ωB97M-V//ωB97X-D3(BJ) run on F-atom loss on electron ionization of gaseous ZrF₄(AsH₃) (products: ZrF₃(AsH₃)⁺ + F + 2 e⁻) (remark: not checked against measurements) finished: thermochemical threshold at 0 K = 12.97 eV
r2SCAN ΔSCF on r2SCAN+rVV10 geometries run on uncovered (111) face of rhodium, O atom (bonded to H and C) of intact adsorbed HCOOH, coverage 1.01 per nm² (remark: not checked against measurements; at best metastable, as a reacted form is lower) finished: binding-energy shift ΔE_b of the O 1s photoemission peak after adding the work function of the surface without adsorbates, taking O attached to H and C in gas-phase HCOOH as zero = -2.37 eV, initial-state part of the O 1s shift (relative to O bonded to H and C in gaseous HCOOH, after adding the adsorbate-free surface's work function) = 1.01 eV, final-state (screening) part of the O 1s shift (relative to O bonded to H and C in gaseous HCOOH, after adding the adsorbate-free surface's work function) = -3.38 eV
LAK on r2SCAN geometries run on 3C-SiC (F-43m) with Al on 3.12% of the Si sites (1.5×10²¹ cm⁻³), periodic array of neutral dopants, at the undoped r2SCAN lattice, no spin-orbit coupling (remark: not checked against measurements) finished: ΔE_VBM (doped minus undoped, host cores aligned) = 0.096 eV, unfolded weight at the valence band edge E_v = 94 %, VBM weight on Al = 2.2 %, doping-induced conduction band edge shift (aligned at the host cores) = 0.075 eV, CBM spectral weight = 99 %, aluminum character of the conduction band edge = 1.6 %
r²SCAN run on amorphous In-Ga-O with In:Ga = 1:5, Ga atom (neighbours O at 1.96, 2.02, 2.04, 2.06 and 2.23 Å; H at 1.61 Å; nearest metal Ga at 2.99 Å; 1.61 Å from the defect) at interstitial H (charge -1; as H on metal; nearest metals Ga at 1.6 Å, Ga at 2.6 Å, Ga at 3.1 Å, Ga at 3.2 Å and Ga at 3.3 Å) (remark: not checked against measurements; a learned potential made the glass; usually not the lowest form at this charge; without the cell's charged background, about 0.2 eV higher per unit of positive charge; with the core hole its sign may differ) finished: initial-state Ga 1s binding energy relative to the average for gallium in the defect-free film = -0.31 eV, initial-state Ga 1s core-level binding energy shift relative to the same atom in the defect-free structure = -0.79 eV
GGA-PBEsol run on polar orthorhombic (Pca21) ZrO₂ with Y on 6.25% of the cation sites and compensating vacancies on 1.56% of the O sites, (111) film at 0% biaxial strain, one quasi-random Zr30Y2O63 cell, single domain, axis 1 the long one and 3 along the polarization as counted from fluorite (remark: not checked against measurements) finished: elastic modulus C44 = 76 GPa, elastic modulus C55 = 72 GPa, elastic modulus C66 = 106 GPa
r2SCAN with HSE06 band edges run on CuAu-ordered GaAlAs₂ (P4̄m2), substitutional Pt impurity at the Al site, an ordered alloy (remark: such peaks were too low in GaN) finished: luminescence peak if a centre of charge 0 captures an electron radiatively = 0.80 eV
rev-vdW-DF2//r2SCAN+rVV10 run on clean (111) facet of Cu, HfCl4 adsorbed on a full inhibitor layer of pyrrole (bound by pyrrole → C4H4N* + ½ H2; 4.0 per nm²), less one molecule per cell,, 1.48 nm² cell (remark: not checked against measurements; the inhibitors move aside, over an unknown barrier) finished: molecular adsorption energy (negative if bound) = -1.68 eV
PBEsol on rescaled r2SCAN geometries run on cubic TiN (Fm3̄m), free-standing (100) slab, 0.64 nm thick,, 3 atomic layers, with 5.6 N atoms/nm² adsorbed in an ordered layer on the top face, 300 K, current along [001] (remark: not checked against measurements) finished: width-normalized ballistic conductance at ΔE_F = -0.2 eV = 5.71 G₀/nm, width-normalized ballistic conductance at ΔE_F = -0.1 eV = 6.76 G₀/nm, width-normalized ballistic conductance at ΔE_F = +0.1 eV = 6.84 G₀/nm, width-normalized ballistic conductance at ΔE_F = +0.2 eV = 7.56 G₀/nm
harmonic transition-state theory on optB88-vdW//rev-vdW-DF2 run on Mo(NH)F₂* rearrangement to Mo(HF)NF* over Mo/N-terminated β-Mo₂N(001) (remark: the same calculation in rev-vdW-DF2 missed its lab check on barriers; no saddle, and the path may rise further) finished: 200 °C forward rate constant, log10(k/s⁻¹) = -5.0, 300 °C forward rate constant, log10(k/s⁻¹) = -1.6, 400 °C forward rate constant, log10(k/s⁻¹) = 0.7
CCSD(T)//ωB97M-V run on gas-phase reaction WF5 + NH3 → WF4(NH2) + HF (remark: not checked against measurements; the reactants first form a complex; the barrier from the reactants' complex may be much higher) finished: enthalpy of activation at 298 K (one step, relative to separated reactants) = -12.8 kJ mol⁻¹
HSE06 at r2SCAN's lattice run on alpha-quartz SiO₂, B–Cu defect pair (B_Si–Cuᵢ), charge +1, C1 symmetry, local vibrational mode: the highest of 3 (remark: its lab check passed, but had no case like this; may lie within the host's longitudinal optical band) finished: harmonic vibrational frequency = 1287 1/cm
r2SCAN+rVV10//rev-vdW-DF2 run on the reaction Ni(Me-amd)* + H* → Ni* + HMe-amd* on Ni-terminated δ-Ni2Si(100) (axes b < a < c), HMe-amd: N,N'-dimethylacetamidine, Me-amd: N,N'-dimethylacetamidinate (remark: this method puts whole depositions too far uphill) finished: reaction energy E_rxn, non-interacting separate adsorbates = 0.15 eV
rev-vdW-DF2 run on Pt(111) with one Pt atom 2.3 Å below the surface replaced by Hf (remark: this method missed its lab check on pure metals) finished: substitution energy E_sub (Hf on the Pt site, elemental solid reference states) = -5.04 eV, solute segregation energy (zero at the corresponding site 4.6 Å deep, negative where this site is more stable) = -0.43 eV
HSE06-D3(BJ) on r2SCAN+rVV10 geometries run on parallel-stacked bilayer MoS₂ in AbA BcB registry, under a vertical pressure of 8 GPa, sites lettered from the bottom, anions in capitals (remark: not checked against measurements) finished: out-of-plane potential difference (top minus bottom, in vacuum) = -135.4 mV
r²SCAN run on zinc-blende InP, Be–H defect pair (Be_In–Hᵢ), charge 0, C3v symmetry, local vibrational mode: the 2nd highest of 7 found about its light atoms, 2-fold degenerate (remark: further local modes may be missing) finished: fractional contribution of the defect's beryllium atom to the kinetic energy of the mode = 0.75, fractional contribution of the defect's hydrogen atom to the kinetic energy of the mode = 0.08, fraction of the mode's kinetic energy on a P atom 2.17 Å from the defect's Be atom (largest fraction among 3 such atoms) = 0.05, 2nd highest kinetic energy distribution (KED) fraction among the 3 phosphorus atoms 2.17 Å from the defect's beryllium = 0.05, kinetic energy fraction of the mode localised on the 3rd largest contributor of the 3 P neighbours at 2.17 Å from the defect Be = 0.05
ωB97M-V/SMD//B3LYP-D4 with no outer waters run on the aqueous conversion of [TiBr(OH)3(H2O)2] (distorted octahedral, singlet) to [TiBr(OH)3] (tetrahedral, singlet), balanced by liquid water (remark: not checked against measurements) finished: standard free energy change ΔG° at 25 °C = 8.0 kJ mol⁻¹
r²SCAN run on diamond cubic Si (Fd-3m), Pd on Si's site next to interstitial H, charge 0, C1 symmetry, atom: the defect's H, with 1 Pd and 1 Si as neighbours finished: angle at the hydrogen atom between its bonds to Pd and Si = 92 °
HSE06 ΔSCF on r2SCAN+rVV10 geometries run on Ge(100)-(2×1) with two H atoms per dimer, one at each end, C atom (in C9H24HfN3; bonded to 3 H and C; one of 3 alike) of the adsorbed product of the step Ge-H* + Hf(NEtMe)4 → Ge-Hf(NEtMe)3* + HNEtMe, coverage 0.78 per nm² (remark: not checked against measurements; the product may have lower forms) finished: C 1s BE shift referenced to C attached to 3 H and one C in TEMAHf vapor = -0.18 eV
PBE0-D3(BJ)//ωB97X-D3(BJ) run on gas-phase dissociation W(NtBu)2(NMe2) → W(NtBu)(NMe2) + NtBu (remark: not checked against measurements; a ground state's spin is unsure) finished: bond cleavage energy at 0 K = 5.65 eV
HSE run on cubic Y₂O₃, substitutional Bi impurity at the Y site, on the 8a site with 6 O neighbours at a mean 2.28 Å (remark: spin-orbit coupling matters here, and is left out; the host's gap may be too narrow) finished: ε(0/2+) − E_v = 1.80 eV, E_c − ε(0/2+) = 3.86 eV, ε(2-/0) − E_v = 4.69 eV, E_c − ε(2-/0) = 0.97 eV
r²SCAN run on amorphous In-Ga-O with In:Ga = 1:2, Ga atom (bonded to 5 O; 3.69 Å from the defect) at an O vacancy holding one H (charge +1; as H on metal; the missing O was bonded to 1 In and 2 Ga; nearest metals Ga at 1.9 Å, Ga at 2.0 Å, In at 2.3 Å, In at 3.3 Å and Ga at 3.5 Å) (remark: such values missed their lab check; a learned potential made the glass) finished: ⁷¹Ga quadrupolar coupling constant C_Q = 21.1 MHz, electric-field-gradient (EFG) asymmetry η = 0.44
ωB97M-V/SMD//B3LYP-D4 with 12 explicit outer waters run on solution-phase equilibrium C₂H₄NO₂⁻ + [Ce(C₂H₄NO₂)(H₂O)₇]²⁺ ⇌ [Ce(C₂H₄NO₂)₂(H₂O)₅]⁺ + 2 H₂O (solvent: water), ligand, in any protonation state: glycinate (remark: this method missed its lab check; the method's mean absolute error on like measurements is 1.8 log units) finished: binding constant expressed as log10 K at 25 °C = 2.3, standard Gibbs free energy of reaction at 25 °C = -13.1 kJ mol⁻¹
RPBE//r2SCAN+rVV10 run on stepped 4H-SiC(0001) surface with bilayer steps, H-terminated except at the reaction site, reaction N2(g) → N2* (addition to dangling bonds; one N atom bonds to each site) at two neighbouring atoms of a step's edge (bare C and bare C), 2.62 nm² cell (remark: not checked against measurements) finished: adsorption energy before reaction (negative if bound) = 0.06 eV, ΔE_rxn from the separated reactants to the product = 1.00 eV
ωB97M(2)//PBE0-D3(BJ) run on the gas-phase reaction SiMe2(NMe2)2 → SiHMe2(NMe2) + MeN=CH2 (remark: not checked against measurements) finished: molar enthalpy of reaction, Δ_rH_m, at 298 K = 161.0 kJ mol⁻¹